First-principles data

initially bare monoclinic HfO2(-111), then modified (O replaced by 2 Cl: 0.8 per nm²), recoil ejection of HfCl2 from the surface, kick along the outward normal to the group HfCl2 as a whole with ligands that it shared with its neighbours, which has 5 Hf-O and 3 Cl-Hf bonds to the surface and whose Hf lies 1.77 Å below the highest atom, 1.31 nm² cell at 0 K, one trajectory after a recoil of 17.1 eV, the departing fragment being the kicked atoms with any ligands that hung on them, less any that have broken away; r²SCAN molecular dynamics (remark: may be off, as the trajectory didn't conserve energy well); fragment magnetic moment from atomic-sphere integration, t = 15.32 fs: 0.00 μB; fragment magnetic moment from atomic-sphere integration, t = 31.73 fs: 0.00 μB; fragment magnetic moment from atomic-sphere integration, t = 49.63 fs: 0.00 μB; fragment magnetic moment from atomic-sphere integration, t = 70.63 fs: 0.00 μB; fragment magnetic moment from atomic-sphere integration, t = 94.74 fs: 0.00 μB; fragment magnetic moment from atomic-sphere integration, t = 125.02 fs: 0.00 μB